DFT results

Pd on Hf's site in monoclinic HfO2 in P21/c (net spin 0 μB at charge -2 and 1 μB at charge -3) was studied in r²SCAN (remark: such energies were too low in their lab check), where its E$_{abs}$ for electron photoemission to the conduction band from q = -3 (vertical) equals 2.10 eV.